- Mo$_8$TiCu$_{15}$O$_{32}$ in #1: DFT-r2SCAN ρ 4.96 g/cm^3, formation energy with respect to competing phases 98 meV atom⁻¹, cohesive energy 4.99 eV/atom
- MoAl$_{24}$Y$_7$O$_{48}$ in #5: DFT-r2SCAN (remark: the magnetic order is undecided) total magnetic moment per atom 0.04 μB/atom
- GaHo$_3$O$_6$ in #36, $\mathrm{V_{O}}^{0}$: DFT-r2SCAN (remark: 4f moments left out) total magnetic moment difference (cell with one vacancy minus perfect cell) 0.00 μ_B
- Ti$_5$Te$_8$ in #12: DFT-r2SCAN ρ 6.12 g/cm^3, formation energy with respect to competing phases -9 meV atom⁻¹, cohesive energy 4.05 eV/atom, Fermi-level density of states 0.36 per eV per atom
- AgMo$_{24}$Si$_7$ in #204: DFT-r2SCAN bulk modulus B$_0$ 262 GPa
- SnCuDy$_3$Se$_7$ in #173: DFT-HSE06 (remark: 4f levels left out) theoretical E$_g$ (direct) 1.94 eV, theoretical band gap in the presence of spin-orbit coupling 1.87 eV
- PdGd$_4$O$_7$ in #2: DFT-r2SCAN heat of formation -3.20 eV/atom
- Ga$_3$MgCa in #119, NSP calculation: r²SCAN+rVV10 ρ 4.46 g/cm^3, cohesive energy 3.07 eV/atom, Fermi-level density of states 0.215 per eV per atom